{"compound": "Na6AsPSe8", "space_group": "P-4", "method": "MACE-MPA-0 (machine-learned potential)", "remark": "doubtful", "atomic volume [Å³ per atom]": 25.8}
{"compound": "Co₆TaTi", "space_group": "P4/mmm", "system": "+1% uniaxial strain along [100]", "method": "EAM (force field)", "atomic volume [Å³ per atom]": 12.5}